Simulation summary

Task: estimate the HSE06+D3(BJ) result for a Se vacancy with added H near the interface of amorphous HfO2 on monolayer WSe2 (1.6 Å into the monolayer WSe2 from interface 1) (remark: one site in one model; the passivant doesn't stay bonded at the defect; its depth differs with its charge; this method missed its lab check).
Answer: thermodynamic charge transition level ε(+1/0) relative to the valence band maximum of monolayer WSe2 0.59 eV